First-principles data

| Compound | Symmetry | Functional | per-atom electron population of the occupied F(2p) states | Centroid of the occupied F 2p PDOS (E_VBM = 0) [eV] |
|---|---|---|---|---|
| NiZnK2F6 | Fm-3m | r2SCAN+U | 5.8 | -3.04 |